DFT results

compound; symmetry; case; theory; remark; substitution energy E_sub [eV]
ordered Ga0.75Al0.25P0.5Sb0.5; C2; tellurium substitutional on phosphorus (Te_P), 1/8 substitution; r2SCAN; doubtful; 1.3
HfW2C2; R-3m; phosphorus substitutional on carbon (P_C), 1/14 substitution; r2SCAN; -; 1.5
MgPt2Ga; I4/mmm; Li substituting for Mg, 1 in 8; PET-OMat-S (machine-learned potential); -; -0.1
Cu3AsS4; P-43m; germanium substitutional on arsenic (Ge_As), 1/4 substitution; PET-MAD-S 1.6 (machine-learned potential); -; -1.2
AlSBr; C2/m; germanium substitutional on aluminum (Ge_Al), 1/12 substitution; rVV10; -; 2.8
2H-TaSe2; P63/mmc; N substituting for Se, 1 in 16; OFR2; doubtful: it includes the strain energy of another functional's geometry; 0.5
ordered Ge0.2Si0.8O2; Cm; nitrogen substitutional on oxygen (N_O) (site 3 of 7), 1/20 substitution; PBEsol; -; 5.4
SnGe5Te6; Pm; antimony substitutional on germanium (Sb_Ge) (site 3 of 3), 1/10 substitution; LDA; doubtful: it includes the strain energy of another functional's geometry; 0.5
Sr2Ti2AsSbOF2; I4mm; nitrogen substitutional on oxygen (N_O), 1/4 substitution; HSE06; doubtful: the cell isn't fully relaxed; 2.3
LaCuO3; R-3c; zinc substitutional on copper (Zn_Cu), 1/8 substitution; r²SCAN+SOC; doubtful; -1.1
Ca3Zn8In3; C2/m; cadmium substitutional on indium (Cd_In) (8-fold site), 1/6 substitution; PBEsol; -; 0.1
ordered In0.6Ga0.4P0.4Sb0.6; C2; silicon substitutional on gallium (Si_Ga), 1/6 substitution; LDA; doubtful: it includes the strain energy of another functional's geometry; 1.2
Ti2NbB4; Immm; tin substitutional on niobium (Sn_Nb), 1/5 substitution; SCAN; doubtful: it includes the strain energy of another functional's geometry; 6.2
L12 TiPt3; Pm-3m; Zn substituting for Ti, 1 in 8; PET-OMat-S (machine-learned potential); -; 1.1
Ti2Mn2IrCoGe2; P-4m2; gold substitutional on cobalt (Au_Co), 1/4 substitution; r²SCAN+rVV10; doubtful: it includes the strain energy of another functional's geometry; 2.4
hafnium trisulphide; P21/m; zirconium substitutional on hafnium (Zr_Hf), 1/12 substitution; OFR2; doubtful: it includes the strain energy of another functional's geometry; -0.1
Y3ScO6; R-3; zinc substitutional on scandium (Zn_Sc) (site 1 of 2), 1/4 substitution; PBEsol; -; 7.4
MgYIn; P31m; cadmium substitutional on magnesium (Cd_Mg), 1/9 substitution; HSE06; -; -0.1
dimagnesium silicate; Fd-3m; antimony substitutional on magnesium (Sb_Mg), 1/16 substitution; MACE-MPA-0 (machine-learned potential); -; 6.1
Ga4Al3P7; Imm2; lead substitutional on gallium (Pb_Ga) (site 2 of 2), 1/8 substitution; r2SCAN; -; 2.4
CoPdP; P4/nmm; nickel substitutional on cobalt (Ni_Co), 1/8 substitution; PBEsol; -; 0.4
Sc4Pt2PdAg; R-3m; Zr substituting for Sc (8-fold site), 1 in 16; r²SCAN+SOC; doubtful: it includes the strain energy of another functional's geometry; 0.7
Ti2WC2; R3m; hafnium substitutional on titanium (Hf_Ti) (3-fold site), 1/14 substitution; HSE06; -; 0.4
Hf2PdGe2; P4/mbm; In substituting for Ge, 1 in 12; HSE06; -; 1.5